Calculated properties

[HSE] Be2ZnCdTe4 [Pm, #6]: calculated E_gap = 2.5 eV
[HSE06+D3(BJ)] Sr2KTl3O4 [Cm, #8]: mean atomic volume = 20 Å³ per atom
[GGA-PBEsol] AlGe [Cm, #8]: mean atomic volume = 21 Å³ per atom
[r²SCAN] ordered TiCd0.75Hg0.25 [I4/mmm, #139]: frequency of the lowest Γ-point optical mode (negative values denote imaginary frequencies) = 70.35 cm-1
[PET-MAD-S 1.6 (machine-learned potential)] anti-B-sesquioxide-type magnesium nitride: mean atomic volume = 11 Å³ per atom
[WC] Co3Ge [I4/mmm, #139]: total magnetic moment per atom = 0.7 Bohr magnetons per atom
[HSE] CuV2O6 (copper metavanadate) [P-1, #2] (remark: without LO-TO splitting): top zone-centre optical mode = 1041 cm-1
[PET-OMAD-S (machine-learned potential)] MgY2O4 [Imma, #74]: incompressibility = 129 GPa
[HSE] In4Bi3Sb [P-43m, #215]: mean atomic volume = 38 Å³ per atom
[DFT-LDA] AlN (aluminum nitride) [P42/mnm, #136]: calculated E_gap = 4.0 eV; vs lab value: AlN (P63mc): band gap 6.3 eV (direct)
[HSE] Tl4As3Bi [P-43m]: mean density of states in a window of roughly ±0.2 eV centred on E_F = 0.051 states/eV per atom
[GGA-PBEsol] Al2S2Se [Imm2, #44] (remark: without LO-TO splitting): top zone-centre optical mode = 436 cm-1